Computed values

r2SCAN+rVV10 run on glassy phosphosilicate network of composition Si32P4O74 with 0.125 P atoms per Si, reaction P=O + HF → P(F)-OH of one molecule with one P=O bond, at one 1.46 Å bond picked as typical, with the attacked P bonded to 4 O, and the double bond's O to 1 P, in the product (remark: the glass is a bond-switching model) finished: distance from the attacked P to the double bond's O = 1.60 Å, d(P–F) between the attacked atom and the F from the molecule = 1.67 Å, distance between the F of the molecule and the transferred H = 2.09 Å, distance from the double bond's O to the transferred H = 0.97 Å
r2SCAN+rVV10 run on BPSG with an atomic ratio B:P:Si = 3:2:14 (modeled as Si28B6P4O75), reaction P=O + H2O → P(OH)-OH of one molecule with one P=O bond, at one 1.46 Å bond picked for a low product, with the attacked P bonded to 4 O, and the double bond's O to 1 P, with the molecule beside it, before it reacts (remark: the glass is a bond-switching model; other bonds change too) finished: distance from the attacked P to the double bond's O = 1.47 Å, d(P–O) between the attacked atom and the O from the molecule = 3.62 Å, distance between the O of the molecule and the transferred H = 1.02 Å, distance from the double bond's O to the transferred H = 1.55 Å